DFT results

Formula	Symmetry	System	Functional	Remark	Ionization potential [eV]
Hf3PtS8	-	neutral S vacancy (site 4 of 4) in a sheet, 36-atom cell	r2SCAN+D3(BJ)	doubtful	6.5
PbS₂	-	thin film exposing the (010) face, ≈10 Å thick, Pb → Sn substitution at the outermost Pb sites	r2SCAN	-	4.6
tetragonal K₃OBr	P4/mbm, tetragonal	(100) slab, 7.3 Å slab	LDA	-	2.6
cubic SnTe₂	Pa3̄, cubic	(110) slab, 5.3 Å slab	r2SCAN	-	4.9
CV₂	-	thin film exposing the (110) face, thickness t ≈ 7 Å	TASK	-	2.2
trigonal ordered Cs₀.₅K₀.₅NaTe	P3̄m1, trigonal	(101̄0) slab, 4.6 Å slab	r2SCAN	-	3.2
trigonal BeSrAsH	P3m1, trigonal	(112̄0) slab, 5.9 Å slab	PBEsol	-	4.1
trigonal ordered In₀.₅Ga₀.₅Se	P3m1, trigonal	nanosheet, N = 2 layers	LDA	-	5.9
tetragonal LiFrPo	P4/nmm, tetragonal	(100) slab, 7.7 Å slab	r2SCAN	-	3.9
K2CuCoH6	-	(11-20) film, about 11 Å thick (on the ordered crystal's own axes), with F for the outermost H	PBEsol	-	4.3
Ag2HgSiSe3Te	Cm	(010) surface, 8.3 Å film	HSE06	-	6.2
monoclinic V₂Ca₂O₇	C2/m, monoclinic	(110) slab, 5.6 Å slab	PBEsol	-	6.8
TeAsI	P21/m	sheet, 2 layers	PBEsol+D3(BJ)	-	5.4
orthorhombic Ga₂InAs₂Sb	Imm2, orthorhombic	(100) slab, 8.4 Å slab	r2SCAN	-	4.9
tetragonal antiperovskite Li₂HOCl	-	nanosheet, number of layers: 1	HSE06+D3(BJ)	doubtful	9.6
monoclinic Ga₂S₂Te	Cc, monoclinic	(010) slab, 10.4 Å slab	HSE06	-	6.0
tetragonal MgC₂	P4₂/mnm, tetragonal	(100) slab, 3.9 Å slab	LDA	-	6.7
hexagonal NaBC	P6₃/mmc, hexagonal	(112̄0) slab, 7.0 Å slab	HLE17	-	3.5
hexagonal ordered CaCuP₀.₅As₀.₅	P6̄m2, hexagonal	(112̄0) slab, 6.1 Å slab	r2SCAN	-	4.2
tetragonal Zn₂CdSeTe₂	I4̄m2, tetragonal	(100) slab, 8.6 Å slab	TASK	-	5.5
HfZrN2O	I4mm	(100) surface, 4.0 Å film	PBEsol	-	5.0
trigonal ordered Cd₀.₂₅Zn₀.₇₅Se₀.₅Te₀.₅	P3m1, trigonal	(112̄0) slab, 10.5 Å slab	LDA	-	5.4
trigonal IrCuK₂H₆	P3̄m1, trigonal	(112̄0) slab, 11.3 Å slab	HSE06	-	4.3
InGa2AsSb2	Cm	(010) surface, 4.3 Å film	LDA	-	5.0